DFT results

substitutional O at an inner N site in a freestanding MoSi2N4 monolayer was studied in r2SCAN+rVV10 (remark: depends on the cell's size; not checked against measurements), where its formation energy when neutral (from O2 gas and N2 gas) equals -0.59 eV.
adsorbed Na atom (Na_ad) on free-standing monolayer 1T-PtSe2 was studied in r2SCAN+rVV10 (remark: depends on the cell's size; not checked against measurements), where its formation energy of the neutral defect relative to bulk bcc Na equals -0.66 eV.
O on S's site beside O on S's site across the layer in free-standing monolayer 2H-MoS2 was studied in HSE06 (remark: not checked against measurements), where its neutral-defect formation energy versus O2(g) and α-S equals -2.19 eV.
Within r2SCAN+rVV10, Sn_Se in free-standing monolayer InSe (remark: not checked against measurements) is found to have a formation energy when neutral (from α-Sn and solid Se) of 2.87 eV.
OH_Se substitutional complex in monolayer 1T-ZrSe2 without substrate was studied in r2SCAN+rVV10 (remark: depends on the cell's size; a lower bound, as the guest's own compounds aren't counted; not checked against measurements), where its zero-charge formation energy under zirconium-rich conditions, with oxygen from O2 gas and hydrogen from H2 gas equals -4.33 eV and its zero-charge formation energy under selenium-rich conditions, with oxygen from O2 gas and hydrogen from H2 gas equals -2.09 eV.
Within r2SCAN+rVV10, an extra Mo atom on the Se side of free-standing Janus monolayer MoSSe in the 2H phase (remark: the same atoms are lower as another defect; not checked against measurements) is found to have a formation energy of the neutral defect relative to bulk bcc Mo of 5.10 eV.
an adatom of Pd on free-standing monolayer h-BN was studied in rev-vdW-DF2 (remark: not checked against measurements), where its uncharged-defect formation energy (μ_Pd from bulk fcc Pd) equals 2.89 eV.
W substitutional at the Hf site of freestanding single-layer 1T-HfS2 was studied in HSE06 (remark: not checked against measurements), where its formation energy when neutral (from bcc W and hcp Hf) equals 4.49 eV.